Crystal, Space group, System, Method, Magnetic moment [μB/atom]
tetragonal TbTe2, "P4/nmm, no. 129", biaxially strained by +2.25% in the (001) plane, DFT (PBEsol), 1.96